Compound & Space group & Case & Functional & Frequency of the lowest Γ-point optical mode (negative values denote imaginary frequencies) [cm⁻¹] \\
\hline
indium scandium nitride InScN$_2$ & No. 160 & - & PET-MAD-S 1.6+D3(BJ) (machine-learned potential) & 106.3 \\
BeTeO$_4$ & No. 82 & - & LAK & 156.8 \\
L10 NiCu & No. 123 & (001)-plane biaxial strain: -2.4% & PET-OMat-S (machine-learned potential) & 189.2 \\
calcium mercury antimonide Ca$_2$HgSb & No. 225 & - & LDA & 87.18 \\
LaZrNO2 & Pmma & - & PBEsol & -237.5 \\
CsH2PO3Te & Cm & - & MACE-MPA-0 (machine-learned potential) & 50.09 \\
Cu$_2$AuAl intermetallic & No. 225 & - & MACE-MPA-0 (machine-learned potential) & 144.3 \\
barium zirconium tin oxide Ba$_4$Zr$_3$SnO$_{12}$ & No. 123 & +2% (001) biaxial strain, out-of-plane dimension fixed & MACE-MPA-0 (machine-learned potential) & 47.81 \\
Hg$_2$SSe & No. 156 & - & PBEsol & 21.93 \\
hexagonal diamond Si & P63/mmc & - & SCC-DFTB (tight binding) & 125.6 \\
boron arsenide & No. 194 & - & GFN1-xTB (tight binding) & -205.3 \\
baddeleyite-type TaNO & - & - & PBE & 124.5 \\